Calculated properties

We ran PBEsol ΔSCF on r2SCAN+rVV10 geometries on an N atom (in FN; bonded to F, and to O of the surface) of reacted NF3 (split into FN (on O) and 2 × F (on Zn)) on pristine (10-10)-oriented slab of wurtzite-phase ZnO (at a coverage of 0.75/nm²) (remark: not checked against measurements; other products may be lower; less sure, as electrons probably drifted into a level that the hole pulls down; functionals disagree widely) and found that its N 1s chemical shift referenced to the nitrogen atom bonded to 3 F in the free NF<sub>3</sub> molecule is -6.53 eV.
When the homogeneous gas-phase protolytic reaction between HfCl<sub>3</sub>F and HCl producing HfCl<sub>4</sub> and HF is calculated with transition-state theory with Eckart tunneling on ωB97M-V//ωB97X-D3(BJ) (remark: this method missed its lab check on rates), the log10 per-collision reaction probability (HPL, 100 °C) is -7.5, the log10 per-collision reaction probability (HPL, 200 °C) is -6.8, the log10 per-collision reaction probability (HPL, 300 °C) is -6.3 and the log10 per-collision reaction probability (HPL, 400 °C) is -5.9.
When the reaction O-Zr(C5H5)(NMe2)2* + H2 → O-ZrH(C5H5)(NMe2)* + HNMe2 (co-reactant's ligand exchange; following O-H* + ZrCp(NMe2)3 → O-Zr(C5H5)(NMe2)2* + HNMe2; the grafted Zr is bonded to one O of the surface) on α-cristobalite SiO<sub>2</sub>(101) with a single-silanol density of 4.9 nm⁻² (periodic cell with a 1.63 nm² cross section) is calculated with HSE06-D3(BJ)//r2SCAN+rVV10 with a ωB97M-V cluster correction (remark: not checked against measurements; other bonds change too), the E<sub>rxn</sub> (non-interacting reactants to non-interacting products) is -0.58 eV and the energy of reaction with all products still adsorbed, relative to the isolated reactants is -0.21 eV.
When Si on Hf's site next to W on Hf's site in monoclinic HfO2 (space group P21/c) (charge -1, spin 1/2, about C1 symmetry, nucleus: O with 1 Si at 1.67 Å and 2 Hf at 2.11 to 2.19 Å, 4.89 Å from the atom with the most spin) is calculated with HSE06 hybrid DFT (remark: may be spin-contaminated), the smallest-magnitude principal value of the ¹⁷O hyperfine tensor is 53.3 MHz, the principal component of A(¹⁷O) with the second-largest magnitude is 55.0 MHz, the oxygen-17 hyperfine interaction tensor eigenvalue farthest from zero is 79.7 MHz and the core spin-polarisation contribution to A<sub>iso</sub>(¹⁷O) is -5.37 MHz.